{"formula": "cubic YScPt₂ intermetallic", "sg": "No. 225", "case": "manganese-on-scandium substitution (Mn_Sc), 1 out of 8", "xc": "r2SCAN+rVV10", "energy of substitution [eV]": 1.22}
{"formula": "Ti2Ag", "sg": "I4/mmm", "xc": "GGA-PBEsol", "D(E) averaged from about 0.4 eV below to about 0.4 eV above E_F [states/eV per atom]": 0.817}
{"formula": "Ru4NiGe5", "sg": "C2/m", "xc": "GGA-PBEsol", "volume per atom [Å³/atom]": 13.4}
{"formula": "Sn5Ge8Si", "sg": "Cm", "case": "neutral Ge vacancy (site 6 of 8), 42-atom cell, from the pure elements", "xc": "HSE06", "remark": "doubtful: it includes the strain energy of another functional's geometry", "formation enthalpy [eV]": 1.87}
{"formula": "potassium ytterbium sulfide (KYbS₂)", "case": "(11-20) surface slab, thickness ≈ 8 Å, Rb substituted for the outermost K", "xc": "r²SCAN", "remark": "4f levels left out", "ionisation energy [eV]": 4.57}
{"formula": "orthorhombic W₃Ag intermetallic", "sg": "No. 71", "xc": "GGA-PBEsol", "volume per atom [Å³/atom]": 15.9}
{"formula": "orthorhombic hafnium nickel germanide (HfNiGe)", "sg": "No. 62", "case": "(010)-oriented surface, d_slab = 7.7 Å", "xc": "GGA-PBEsol", "workfunction [eV]": 4.41}
{"formula": "tetragonal Mg₄ScZn₅ intermetallic", "sg": "No. 123", "case": "neutral missing scandium atom (v_Sc), 40-atom host supercell", "xc": "r²SCAN", "mean radial shift ⟨Δr⟩ of the defect's first neighbours (negative if inward) [Å]": -0.379, "largest displacement magnitude among host-lattice atoms [Å]": 0.383}
{"formula": "orthorhombic cesium oxide (CsO)", "sg": "No. 64", "case": "(110)-oriented surface, d_slab = 15.9 Å", "xc": "HSE06", "surface formation energy [J m⁻²]": 0.19}
{"formula": "cubic Nb₃Sn", "case": "germanium-on-tin substitution (Ge_Sn), 1 out of 8", "xc": "HSE06", "D(E) averaged from about 0.4 eV below to about 0.4 eV above E_F [states/eV per atom]": 0.894}
{"formula": "triclinic C₂N₅Zr₇", "sg": "No. 2", "case": "neutral missing zirconium atom (v_Zr) (next to 3 C and 3 N), 28-atom supercell, referenced to the pure elements", "xc": "PET-OMAD-S (machine-learned potential)", "formation enthalpy [eV]": 5.65}
{"formula": "triclinic SSeTl₄", "sg": "No. 2", "xc": "optB88-vdW", "D(E) averaged from about 0.4 eV below to about 0.4 eV above E_F [states/eV per atom]": 0.096}